Computed values

Crystal & Symmetry & System & Functional & Remark & Result \\
\hline
ordered SrMg$_{2.5}$Zn$_{1.5}$ & Cmc2$_{1}$ & - & r²SCAN & - & electron occupation of the 3d subshell per zinc atom 10; DOS-weighted average of E − E$_{F}$ over occupied Zn 3d states -7.30 eV \\
Ba$_{3}$La$_{2}$Cr$_{2}$Ti$_{3}$O$_{15}$ & Cmmm & - & r2SCAN+U & - & average QTAIM charge of Ba 1.57 e; average QTAIM charge of La 2.17 e; average QTAIM charge of Cr 1.87 e; average QTAIM charge of Ti 2.36 e; average QTAIM charge of O -1.32 e \\
tetragonal sodium gallium telluride NaGaTe2 & I4/mcm & - & r2SCAN+SOC & - & valence-band spin splitting 0.00 meV; valence-band spin-splitting constant 0.00 eV Å; spin-splitting energy ΔE (CB) 0.00 meV; linear spin-splitting coefficient of the conduction band 0.00 eV Å \\
La2Pd4Al3Sn & P-4m2 & - & r²SCAN & metallic, and in good metals electrons carry most of the heat & K/μ 4.49; longitudinal wave speed c$_{L}$ 4.29 km s⁻¹; v$_{t}$ 1.78 km s⁻¹; average sound speed v$_{avg}$ 2.01 km s⁻¹; T$_{D}$ 219 K; amorphous limit of the lattice thermal conductivity 0.58 W m-1 K-1 \\
LaIrSiN & P4/nmm & Ir-193 Moessbauer spectrometry & r²SCAN & - & Ir Mössbauer isomer shift with respect to iridium metal 0.15 mm/s \\
huntite CaMg$_{3}$(CO$_{3}$)$_{4}$ & - & - & r²SCAN & - & minimum C–O interatomic distance 1.28 Å; minimum Mg–O interatomic distance 2.03 Å; minimum Ca–O interatomic distance 2.40 Å \\
Nb7B4C4 & Immm & - & r²SCAN & - & mean Nb Bader volume 11.6 Å^3; mean B Bader volume 9.1 Å^3; mean C Bader volume 11.6 Å^3 \\
BiCu$_{6}$O$_{8}$Br & Fm-3m & - & r²SCAN & - & density of states at the Fermi level with spin-orbit coupling 0.04 per eV per atom \\
Zr$_{3}$Mn$_{8}$In & P3m1 & - & r²SCAN & - & DOS at the Fermi level 0.67 per eV per atom \\
Au2AgGe & Fm-3m & - & r²SCAN & - & DOS at the Fermi level 0.17 per eV per atom \\
ordered Rb$_{0.25}$Li$_{0.75}$ZnF$_{3}$ & Im$\bar{3}$, #204 & - & r²SCAN & - & average QTAIM charge of Rb 0.89 e; average QTAIM charge of Li 0.93 e; average QTAIM charge of Zn 1.51 e; average QTAIM charge of F -0.81 e \\
K$_{3}$Sb$_{2}$(NO$_{3}$)$_{2}$F$_{7}$ & C2/m & - & r²SCAN & - & density ρ 3.42 g/cc \\
Ni$_{3}$ZnAl$_{2}$ & P4/mmm & - & r²SCAN & metallic, and in good metals electrons carry most of the heat & electronic thermal conductivity from the Wiedemann–Franz law at room temperature 100 W m-1 K-1; K/μ 2.62; longitudinal wave speed c$_{L}$ 6.12 km s⁻¹; v$_{t}$ 3.08 km s⁻¹; average sound speed v$_{avg}$ 3.45 km s⁻¹; T$_{D}$ 453 K; amorphous limit of the lattice thermal conductivity 1.3 W m-1 K-1 \\
Rb2SnCl2F2 & I4/mmm & - & r2SCAN+rVV10 shifted to the HSE06 gap & - & n(0) 1.78; high-frequency dielectric constant 3.17; refractive index n (λ = 589 nm) 1.85; static electronic birefringence 0.108; birefringence at a wavelength of 589 nm 0.106; Abbe number V$_{d}$ 13 \\
YScCS & R3m & - & r²SCAN & - & DOS at the Fermi level 0.011 per eV per atom \\
Sc$_{3}$RhPdGa$_{3}$Ge & P-6 & - & r²SCAN & - & volume-specific absorption cross-section σ$_{abs}$/V of a small sphere in H₂O (400–700 nm) 13 μm²/μm³; volume-specific absorption cross-section σ$_{abs}$/V of a small sphere in H₂O (700–1350 nm) 4.6 μm²/μm³ \\